DFT results

PbSnTh2S6 in Pm, no. 6, 1 + 1 superlattice; MACE-MPA-0+D3(BJ) (machine-learned potential); volume: 24.4 Å³ per atom